First-principles data

1. Zr3Hf2TiGe2P (No. 38): optB86b-vdW (remark: doubtful: it includes the strain energy of another functional's geometry) ΔE_mix vs. P-62m Zr3Ti3Ge2P and P-62m Zr3Hf3Ge2P 6.592 meV per atom